Computed values

crystal	space group	functional	density [g/cm³]	mean distance to the nearest neighbour [Å]	lattice constant a [Å]	lattice constant b [Å]	lattice constant c [Å]	mean distance from the Ni site to its 7 nearest neighbours [Å]
nickel cobalt boride NiCoB₂	Pmn2₁	GGA-PBE	7.286	1.955	2.985	5.432	3.915	2.165